wurtzite GaN in P63mc, Mn–Al complex (Mn_Ga–Al_Ga), charge +1, spin 3/2, about C1 symmetry, nucleus: Ga with 4 N at 1.93 to 2.00 Å, 3.19 Å from the atom with the most spin; r2SCAN on HSE06 geometries (remark: the isotropic part lacks core polarization; in a test radical the isotropic part was over 25% off the all-electron value); gallium-69 contact hyperfine constant 26.7 MHz; axial hyperfine coupling constant b of ⁶⁹Ga (with A∥ = a + 2b) 1.72 MHz
monoclinic Ga2O3, Os-on-Ga substitution (Os_Ga), charge +1, spin 1, on the Ga site with 6 O at a mean 2.00 Å, about Cs symmetry, nucleus: Ga with 6 O at 1.92 to 2.09 Å, 3.11 Å from the atom with the most spin, mean of 2 alike; r2SCAN on HSE06 geometries (remark: the isotropic part lacks core polarization; in a test radical the isotropic part was over 25% off the all-electron value); gallium-69 contact hyperfine constant -18.6 MHz; axial hyperfine coupling constant b of ⁶⁹Ga (with A∥ = a + 2b) 0.42 MHz